Simulation summary

[MS2] Sc4TiC4 (I4/m) (remark: doubtful: it includes the strain energy of another functional's geometry): heat of formation = -0.4 eV/atom